Simulation summary

Calculations on the molybdenum niobium aluminum carbide MoNb2AlC2 in #156 with HSEsol yield a N(E) within ~0.4 eV of EF of 0.347 states/eV per atom.
With r2SCAN+D3(BJ)-ATM, we obtain for Hf2Zr2GeSi in C2 a N(E) within ~0.4 eV of EF of 0.463 states/eV per atom and a mixing energy relative to Hf4GeSi and Zr4GeSi in the I422 structure of 3.282 meV/atom.